At the RPBE ΔSCF on r2SCAN+rVV10 geometries level, a surface Cu atom (bonded to H and 9 Cu, and to Al of the adsorbate; 0.1 Å above the adsorbate-free surface's top heavy atom; one of 2 alike) beside intact adsorbed AlH3(NMe3) on bare Cu(111) (coverage 1.14 per nm²) (remark: its lab check passed, but had no case like this; at best metastable, as a reacted form is lower) shows a Cu 2p3/2 core-level binding energy (CLBE, Fermi-level reference, aligned to one measured peak) of 933.25 eV and a Cu 2p3/2 BE shift from the substrate signal of 0.44 eV.